Calculated properties

[r2SCAN+rVV10] atomic H adsorbed on GaAs(100)-(2×2), ending in As-S pairs, coverage 0.78 per nm² (remark: a bond of the surface opens): shortest H-S bond length between adsorbate and surface = 1.37 Å
[r2SCAN+rVV10] atomic H adsorbed on a free monolayer of WS2, coverage 0.72 per nm²: shortest H-S bond length between adsorbate and surface = 1.42 Å